DFT results

RPBE//r2SCAN+rVV10 run on bare wurtzite ZnO(10-10), reaction Zn* + In(CH3)3(g) → [1 In in Zn's place, with 1 CH3 adsorbed]* + Zn(CH3)2(g) at a top Zn atom (originally bonded to 3 O), 1.34 nm² cell (remark: not checked against measurements) finished: energy of reaction for the conversion = -0.77 eV
RPBE//r2SCAN+rVV10 run on clean (100) surface of MgO, reaction Mg* + GeCl4(g) → [1 Ge in Mg's place, with 2 Cl adsorbed]* + MgCl2(g) at a top Mg atom (originally bonded to 5 O), 1.41 nm² cell (remark: not checked against measurements) finished: energy of reaction for the conversion = 0.86 eV
rev-vdW-DF2//r2SCAN+rVV10 run on clean (111) surface of Cu₂O, reaction Cu* + WCl6(g) → [1 W in Cu's place, with 5 Cl adsorbed]* + CuCl(g) at a top Cu atom (originally bonded to 1 O), 1.24 nm² cell (remark: not checked against measurements; a state may be metastable; its electronic state is in doubt; the new atom lies far from the old one's site) finished: energy of reaction for the conversion = -3.79 eV
ωB97M-V//r2SCAN+rVV10 run on unmodified (1̄11) face of monoclinic-phase HfO₂, reaction Hf* + TaF5(g) → [1 Ta in Hf's place, with 1 F adsorbed]* + HfF4(g) at a top Hf atom (originally bonded to 6 O), 1.31 nm² cell (remark: not checked against measurements) finished: energy of reaction for the conversion = -0.65 eV
RPBE//r2SCAN+rVV10 run on clean (010) facet of β-Ga₂O₃, reaction Ga* + BCl3(g) → [1 B in Ga's place]* + GaCl3(g) at a top Ga atom (originally bonded to 3 O), 1.37 nm² cell (remark: not checked against measurements; the surface is metastable, as it has a lower form) finished: energy of reaction for the conversion = -2.58 eV
ωB97M-V//r2SCAN+rVV10 run on unmodified (1̄11) face of monoclinic-phase ZrO₂, reaction Zr* + WF6(g) → [1 W in Zr's place, with 2 F adsorbed]* + ZrF4(g) at a top Zr atom (originally bonded to 6 O), 1.33 nm² cell (remark: not checked against measurements) finished: energy of reaction for the conversion = -1.84 eV
HSE06-D3(BJ)//r2SCAN+rVV10 run on clean (111) surface of CuO, reaction Cu* + AlCl3(g) → [1 Al in Cu's place, with 1 Cl adsorbed]* + CuCl2(g) at a top Cu atom (originally bonded to 3 O), 1.39 nm² cell (remark: not checked against measurements; a lower magnetic state may exist; r2SCAN+rVV10 distorts this crystal's cell) finished: energy of reaction for the conversion = -1.39 eV
rev-vdW-DF2//r2SCAN+rVV10 run on bare anatase TiO₂(101), reaction Ti* + TaCl5(g) → [1 Ta in Ti's place, with 1 Cl adsorbed]* + TiCl4(g) at a top Ti atom (originally bonded to 5 O), 1.55 nm² cell (remark: not checked against measurements) finished: energy of reaction for the conversion = -1.02 eV
rev-vdW-DF2//r2SCAN+rVV10 run on clean (0001)-oriented surface of La₂O₃ in the hexagonal phase, reaction La* + MoF6(g) → [1 Mo in La's place, with 3 F adsorbed]* + LaF3(g) at a top La atom (originally bonded to 6 O), 1.20 nm² cell (remark: not checked against measurements) finished: energy of reaction for the conversion = -4.19 eV
HSE06-D3(BJ)//r2SCAN+rVV10 run on clean bixbyite In₂O₃(111), reaction In* + WF6(g) → [1 W in In's place, with 3 F adsorbed]* + InF3(g) at a top In atom (originally bonded to 5 O), 1.78 nm² cell (remark: not checked against measurements) finished: energy of reaction for the conversion = -0.52 eV
HSE06-D3(BJ)//r2SCAN+rVV10 run on (110)-oriented rutile SnO₂ with a bare surface, reaction Sn* + 2 AlCl3(g) → [2 Al in Sn's place, with 2 Cl adsorbed]* + SnCl4(g) at a top Sn atom (originally bonded to 5 O), 1.29 nm² cell (remark: not checked against measurements; sensitive to the slab's thickness; the new atom lies far from the old one's site) finished: energy of reaction for the conversion = -4.79 eV
rev-vdW-DF2//r2SCAN+rVV10 run on clean (100) surface of NiO, reaction Ni* + HfCl4(g) → [1 Hf in Ni's place, with 2 Cl adsorbed]* + NiCl2(g) at a top Ni atom (originally bonded to 5 O), 1.38 nm² cell (remark: not checked against measurements) finished: energy of reaction for the conversion = -1.57 eV